DFT results

Ca$_{2}$ZrO$_{4}$ [Pbam, #55] by r²SCAN => electron effective mass 0.96 electron masses
In$_{2}$GaAlP$_{4}$ [Amm2, #38], Si replacing P (SiP) (next to 2 Ga and 2 In), 1 in every 24 substituted by HSE (remark: doubtful: it includes the strain energy of another functional's geometry) => substitution energy 2.34 eV
Br₅CsRb₄ [Immm], potassium dopant on a rubidium site (site 2 of 2), 1 in 12 by LDA => substitution energy 0.08 eV
CdAs$_{2}$ (cadmium diarsenide) [I4$_{1}$22, #98] by HSE => theoretical widest gap near the Fermi level 0.952 eV, theoretical gap between filled and empty levels 0.952 eV; vs expt.: band gap = 1.0 eV (298 K)
ZrRhCuSi2 [I-4m2], (100) surface, 5.6 Å film by HISS (remark: doubtful: it includes the strain energy of another functional's geometry) => surface energy 2.41 J/m²
Fe2Co3 [R-3m], (0001) surface, 12.1 Å film by r²SCAN => density of states within about 0.2 eV of the Fermi level 0.588 states/eV per atom, spin polarisation near the Fermi level -54.59 %, largest spin moment on one atom 3.018 μB, orbital moment of the most magnetic element 0.053 μB
HgAl$_{2}$S$_{4}$ [I$\bar{4}$, #82], neutral vacant S site (VS), supercell of 35 atoms by HSE => theoretical widest gap near the Fermi level 2.832 eV, theoretical gap between filled and empty levels 2.832 eV
Cd$_{2}$Zn$_{2}$S$_{3}$Te [P3m1, #156], Se replacing Te (SeTe) (next to 1 Cd and 3 Zn), 1 in every 6 substituted by GGA-PBEsol => substitution energy -0.70 eV
Ca$_{2}$MgSe$_{3}$ [Immm, #71], S replacing Se (SSe) (site 2 of 2), 1 in every 15 substituted by evGW0@r2SCAN => theoretical widest gap near the Fermi level 3.473 eV, theoretical gap between filled and empty levels 3.473 eV
Ti$_{5}$Nb$_{2}$Au [I4/mmm, #139], Zr replacing Ti (ZrTi) (next to 8 Ti), 1 in every 20 substituted by HSE => density of states within about 0.4 eV of the Fermi level 0.991 states/eV per atom
In$_{4}$Ga$_{3}$BSb$_{8}$ [P3m1, #156] by r2SCAN+rVV10 (remark: doubtful: it includes the strain energy of another functional's geometry) => energy of mixing from InBSb2 and InGaSb2 in the P3m1 structure -1.477 meV/atom
Ba$_{2}$Ag$_{2}$AsSb [P$\bar{6}$m2, #187], neutral vacant Ba site (VBa), supercell of 24 atoms by r2SCAN+D4 => theoretical gap between filled and empty levels 0.000 eV
Hf$_{4}$NbZn$_{5}$ [P4/mmm, #123], (101) facet, 9.8 Å thick film by optB88-vdW => density of states within about 0.2 eV of the Fermi level 0.929 states/eV per atom
MgZr$_{4}$Rh$_{5}$ [P4/mmm, #123] by r²SCAN => volume 17.2 Å³ per atom
B3Si [C2/m], Zn substituting for B (site 4 of 4), 1 in 48 by LDA (remark: doubtful: the moment doesn't fit the electron count, so bands are partly filled on this k-mesh) => net spin moment of the cell 0.535 μB, largest spin moment on one atom 0.158 μB
PtNi$_{2}$CuAl$_{4}$ [Pmmm, #47], neutral Cu-on-Al antisite (CuAl), supercell of 32 atoms by GGA-PBEsol => density of states within about 0.4 eV of the Fermi level 0.358 states/eV per atom
TiV$_{2}$N [P4/nmm, #129], (100) facet, 9.0 Å thick film by r2SCAN-L => theoretical band gap 0.00 eV
CaI$_{2}$ (calcium diiodide) [R$\bar{3}$m, #166], two-dimensional crystal, layer number N = 1 by HSE06+D3 => cleavage energy 0.11 J/m²
Cs$_{2}$AuCdO [P$\bar{1}$, #2], neutral vacant Cd site (VCd), supercell size: 30 atoms, reference: pure elements by GGA-PBEsol => formation energy 1.39 eV
BaIrO$_{2}$ [Cmcm, #63] by MACE-MPA-0 (machine-learned potential) => formation energy -1.62 eV per atom
Ta$_{6}$PtSn [Pm$\bar{3}$, #200], neutral Pt-on-Sn antisite (PtSn), supercell of 32 atoms by MS1 => density of states within about 0.4 eV of the Fermi level 0.972 states/eV per atom
Sn$_{2}$Pt$_{3}$S$_{3}$Se$_{7}$ [P3m1, #156], neutral vacant Se site (VSe) (site 3 of 7), supercell of 45 atoms by rVV10 => density of states within about 0.4 eV of the Fermi level 0.206 states/eV per atom
AlB$_{3}$N$_{2}$P$_{2}$ [Cm, #8] by rSCAN (remark: doubtful: it includes the strain energy of another functional's geometry) => formation energy -0.37 eV per atom
TaNb5Ga2N2 [Amm2] by r2SCAN+SOC (remark: doubtful: it includes the strain energy of another functional's geometry) => formation energy -0.80 eV per atom